First-principles data

Formula, Symmetry, System, Method, Remark, Result
baddeleyite (ZrO2), -, "Hf-La pair (Hf(Zr)–La(Zr)), charge -1", r²SCAN, such values missed their lab check, "initial-state O 1s core-level shift ΔE_B with respect to the perfect crystal for the atom at 1.0 Å from the defect centre -0.34 eV; initial-state O 1s core-level shift ΔE_B with respect to the perfect crystal for the atom at 2.1 Å from the defect centre -0.13 eV; initial-state O 1s core-level shift ΔE_B with respect to the perfect crystal for the atom at 2.4 Å from the defect centre -0.15 eV; initial-state O 1s core-level shift ΔE_B with respect to the perfect crystal for the atom at 2.5 Å from the defect centre -0.39 eV; initial-state O 1s core-level shift ΔE_B with respect to the perfect crystal for the atom at 2.8 Å from the defect centre -0.19 eV; initial-state E_B(defective) − E_B(pristine) for O 1s, averaged over 2 atoms 3.0 Å from the defect center -0.23 eV"
ZrHfO4, Pc, "Al-Y pair (Al(Zr)–Y(Zr)), polar orthorhombic phase, Hf and Zr in alternate (001) planes, charge 0", r²SCAN, such values missed their lab check, "initial-state O 1s core-level shift (ΔBE) from pristine bulk for one atom in the shell 2.9 Å from the defect center, ranked 2nd of the shell's 3 site classes by decreasing value -0.09 eV; initial-state ΔE_B(O 1s), defective minus perfect crystal, for a single atom 2.9 Å from the defect centre (highest signed value of 3 site types there) 0.07 eV; initial-state O 1s core-level shift ΔE_B with respect to the perfect crystal for the atom at 3.2 Å from the defect centre -0.08 eV; initial-state O 1s core-level shift ΔE_B with respect to the perfect crystal for the atom at 3.6 Å from the defect centre -0.06 eV; O 1s binding energy shift from the defect-free crystal in the initial-state approximation, for one atom 4.0 Å from the defect centre (lower value of 2 site types at this distance) -0.29 eV; initial-state chemical shift of the oxygen 1s binding energy, referenced to the perfect lattice, for the atom with the higher value of 2 distinct kinds lying 4.0 Å from the centre of the defect -0.17 eV"
monoclinic HfO2, P21/c, "Sr on Hf's site next to interstitial F, charge -3", r²SCAN, such values missed their lab check, "initial-state chemical shift of the oxygen 1s binding energy, referenced to the perfect lattice, for the atom with the higher value of 2 distinct kinds lying 3.0 Å from the centre of the defect -0.43 eV; initial-state O 1s core-level shift ΔE_B with respect to the perfect crystal for the atom at 3.2 Å from the defect centre -0.95 eV; initial-state O 1s core-level shift ΔE_B with respect to the perfect crystal for the atom at 3.3 Å from the defect centre -0.63 eV; initial-state O 1s core-level shift ΔE_B with respect to the perfect crystal for the atom at 3.4 Å from the defect centre -0.88 eV; initial-state O 1s core-level shift ΔE_B with respect to the perfect crystal for the atom at 3.6 Å from the defect centre -0.73 eV; initial-state O 1s core-level shift ΔE_B with respect to the perfect crystal for the atom at 3.7 Å from the defect centre -0.98 eV"
α-Al2O3, -, "Cl-Ga pair (Cl(O)–Ga(Al)), charge -1", r²SCAN, such values missed their lab check, "initial-state O 1s core-level shift ΔE_B with respect to the perfect crystal for the atom at 2.1 Å from the defect centre -1.27 eV; initial-state O 1s core-level shift ΔE_B with respect to the perfect crystal for the atom at 2.2 Å from the defect centre -1.45 eV; initial-state E_B(defective) − E_B(pristine) for O 1s, averaged over 2 atoms 2.4 Å from the defect center -1.21 eV; initial-state O 1s core-level shift ΔE_B with respect to the perfect crystal for the atom at 2.7 Å from the defect centre -0.30 eV; initial-state O 1s core-level shift ΔE_B with respect to the perfect crystal for the atom at 3.0 Å from the defect centre -1.35 eV; initial-state E_B(defective) − E_B(pristine) for O 1s, averaged over 2 atoms 3.6 Å from the defect center -0.34 eV"